Computed values

Mg2ZnO3 (space group P-3m1), (10-10) surface, 10.4 Å film by MACE-MPA-0 (machine-learned potential) → specific surface energy 2.27 J/m²
(001)-oriented beta-iron monoboride surface (space group Pnma), t<sub>film</sub> = 5.9 Å by DFT (r2SCAN) (remark: doubtful) → work function Φ 4.67 eV [experimental value: FeB (Pnma): work function = 3.6 eV]